DFT results

Q: What does PET-OMAD-S (machine-learned potential) give for a 2D sheet of ordered Bi2Se0.5Te2.5 (uniaxial ε = +2% along the shortest lattice translation)?
A: The strain energy is 1.601 meV atom⁻¹ and the 2D uniaxial stress σ (positive in tension) is 0.802 N/m.

Task: estimate the PBEsol result for monoclinic BiScO3 (space group Cc) ((100) in-plane biaxial strain of -2.4%).
Answer: strain energy 10.36 meV atom⁻¹ and avg. in-plane stress (+ = tension) -4.996 GPa

Q: What does PBE give for rhombohedral NbKO3 (under biaxial strain of +2% in the (0001) plane, other dimensions fixed)?
A: The strain energy is 7.650 meV atom⁻¹ and the avg. in-plane stress (+ = tension) is 4.461 GPa.

Q: What does PBE+D3(BJ) give for trigonal Ga3InTe2Se2 (space group P3m1) (under biaxial strain of -4.5% in the (0001) plane, other dimensions fixed)?
A: The strain energy is 37.69 meV atom⁻¹ and the avg. in-plane stress (+ = tension) is -5.192 GPa.

Q: What does MACE-MPA-0 (machine-learned potential) give for monoclinic ZnCd2MgO4 (space group Cm) (-2.25% [100] uniaxial strain)?
A: The strain energy is 1.881 meV atom⁻¹ and the uniaxial normal stress (compression negative) is -1.811 GPa.

Q: What does SevenNet-l3i5 (machine-learned potential) give for tetragonal Al3GaEu (space group I-4m2) ((001) in-plane biaxial strain of +1%)?
A: The strain energy is 0.898 meV atom⁻¹ and the avg. in-plane stress (+ = tension) is 0.659 GPa.

Task: estimate the PET-OMAD-S (machine-learned potential) result for AuSn4 (space group Ccce) (-1.2% uniaxial strain along [001]).
Answer: strain energy 0.515 meV atom⁻¹ and uniaxial normal stress (compression negative) -0.590 GPa

Task: estimate the MACE-MPA-0+D3(BJ) (machine-learned potential) result for trigonal Al2LuYO6 (space group P-3m1) (+2.4% [0001] uniaxial strain).
Answer: strain energy 3.421 meV atom⁻¹ and uniaxial normal stress (compression negative) 4.014 GPa

Task: estimate the PET-MAD-S 1.6+D3(BJ) (machine-learned potential) result for a 2D sheet of ScSbSeTe2 (uniaxial ε = -1% along the shortest lattice translation).
Answer: strain energy 0.540 meV atom⁻¹ and 2D uniaxial stress σ (positive in tension) -0.628 N/m

Q: What does EAM (force field) give for orthorhombic FeCo (space group Amm2) (-1.5% [001] uniaxial strain)?
A: The strain energy is 1.406 meV atom⁻¹ and the uniaxial normal stress (compression negative) is -2.586 GPa.

Q: What does PET-OMAD-S+D3(BJ) (machine-learned potential) give for hexagonal MoWS2Se2 (space group P-6m2) ((0001) in-plane biaxial strain of +1%)?
A: The strain energy is 2.937 meV atom⁻¹ and the avg. in-plane stress (+ = tension) is 2.647 GPa.

Task: estimate the PBE result for tetragonal ordered Mg0.5Zn0.5O (space group P4/mmm) ((001) in-plane biaxial strain of +3%).
Answer: strain energy 11.99 meV atom⁻¹ and avg. in-plane stress (+ = tension) 6.183 GPa

Q: What does CHGNet 0.3.0 (machine-learned potential) give for trigonal Zn5MgSe3Te3 (space group P3m1) (applied [11-20]–[0001] shear of +1.12%)?
A: The strain energy is 0.051 meV atom⁻¹ and the shear stress is 0.052 GPa.

Task: estimate the PET-OMat-S (machine-learned potential) result for a sheet of Hf4PtS8TeSe (+0.75% biaxial strain in its plane).
Answer: strain energy 0.938 meV atom⁻¹ and mean normal membrane stress (tension positive) 0.521 N/m

Q: What does MACE-MPA-0 (machine-learned potential) give for tetragonal Co2CaSrO4 (space group I4/mmm) ((110) in-plane biaxial strain of +0.75%)?
A: The strain energy is 0.583 meV atom⁻¹ and the avg. in-plane stress (+ = tension) is 0.933 GPa.

Q: What does PBEsol give for rhombohedral ordered ZnSe0.5Te0.5 (space group R3m) ((0001) in-plane biaxial strain of +1%)?
A: The strain energy is 1.537 meV atom⁻¹ and the avg. in-plane stress (+ = tension) is 1.093 GPa.

Q: What does PET-MAD-S 1.6 (machine-learned potential) give for trigonal MoCrN2 (space group P-3m1) ((0001) in-plane biaxial strain of -1.5%)?
A: The strain energy is 7.637 meV atom⁻¹ and the avg. in-plane stress (+ = tension) is -9.906 GPa.

Task: estimate the MACE-MPA-0 (machine-learned potential) result for orthorhombic Sn2InCuO6 (space group Pmm2) (-1.2% [001] uniaxial strain).
Answer: strain energy 0.554 meV atom⁻¹ and uniaxial normal stress (compression negative) -1.005 GPa

Q: What does SevenNet-l3i5 (machine-learned potential) give for orthorhombic GaIn2As3 (space group Imm2) (under biaxial strain of +2% in the (001) plane, other dimensions fixed)?
A: The strain energy is 7.593 meV atom⁻¹ and the avg. in-plane stress (+ = tension) is 2.101 GPa.

Task: estimate the MACE-MPA-0 (machine-learned potential) result for orthorhombic Al3YLa2O9 (space group Cmmm) ((001) in-plane biaxial strain of +3%).
Answer: strain energy 20.96 meV atom⁻¹ and avg. in-plane stress (+ = tension) 9.851 GPa

Task: estimate the PET-OMat-S+D3(BJ) (machine-learned potential) result for rhombohedral In2S3 (space group R-3m) ((0001) in-plane biaxial strain of -0.75%).
Answer: strain energy 1.091 meV atom⁻¹ and avg. in-plane stress (+ = tension) -1.068 GPa

Q: What does PET-OMAD-S (machine-learned potential) give for Hf5CN4 (space group R-3m) (-3.6% biaxial strain in the (0001) plane, other dimensions held)?
A: The strain energy is 59.57 meV atom⁻¹ and the avg. in-plane stress (+ = tension) is -24.84 GPa.

Task: estimate the MACE-MPA-0+D3(BJ) (machine-learned potential) result for monoclinic Mo2WS6 (space group Cm) (+0.75% [010] uniaxial strain).
Answer: strain energy 0.838 meV atom⁻¹ and uniaxial normal stress (compression negative) 2.023 GPa

Q: What does rigid-ion Morse (force field) give for SnSi3O8 (space group Cmmm) (+2.4% uniaxial strain along [100], other dimensions held)?
A: The strain energy is 7.262 meV atom⁻¹ and the uniaxial normal stress (compression negative) is 10.12 GPa.

Task: estimate the PBEsol result for M′-type TaNdO4 ((010) in-plane biaxial strain of +1%) (remark: doubtful).
Answer: strain energy 2.215 meV atom⁻¹

Task: estimate the Stillinger-Weber (force field) result for Cd2ZnSTe2 (space group Imm2) (-2% biaxial strain in the (001) plane).
Answer: strain energy 4.788 meV atom⁻¹ and avg. in-plane stress (+ = tension) -1.359 GPa

Task: estimate the PBE result for rhombohedral Ti2SrBaO6 (space group R3m) ((0001) in-plane biaxial strain of -2%).
Answer: strain energy 10.70 meV atom⁻¹ and avg. in-plane stress (+ = tension) -6.763 GPa

Task: estimate the MACE-MPA-0 (machine-learned potential) result for orthorhombic Sn2Cu3Ni3 (space group Pmm2) (-0.5% [001] uniaxial strain).
Answer: strain energy 0.122 meV atom⁻¹ and uniaxial normal stress (compression negative) -0.568 GPa

Task: estimate the PBE+D3(BJ) result for NaCl-type NaH ((001) in-plane biaxial strain of +1%).
Answer: strain energy 0.491 meV atom⁻¹ and avg. in-plane stress (+ = tension) 0.578 GPa

Task: estimate the PBEsol result for monoclinic NaOH ((001) in-plane biaxial strain of -1%).
Answer: strain energy 0.933 meV atom⁻¹ and avg. in-plane stress (+ = tension) -1.141 GPa

Q: What does r²SCAN+rVV10 give for tetragonal PbYPS (space group P4/mmm) (under biaxial strain of -4.5% in the (001) plane, other dimensions fixed)?
A: The strain energy is 79.34 meV atom⁻¹ and the avg. in-plane stress (+ = tension) is -13.01 GPa.

Task: estimate the PET-OMat-S (machine-learned potential) result for monoclinic TiWO4 (space group P21/c) (-2% [100] uniaxial strain).
Answer: strain energy 2.951 meV atom⁻¹ and uniaxial normal stress (compression negative) -3.617 GPa